Computed values

## gas-phase abstraction Cu(acac)2 + CH3 → Cu(CH3C(O)CHC(CH2)O)(acac) + CH4, acac: acetylacetonate
ωB97X-D3(BJ) results
length of the first reactant's carbon–hydrogen bond undergoing reaction: 1.10 Å
Mayer bond order of the reacting C-H bond in the first reactant: 0.95
Hirshfeld charge q_Cu in reactant 1: 0.65 e
Hirshfeld partial charge on C at the reaction center of the first reactant: -0.11 e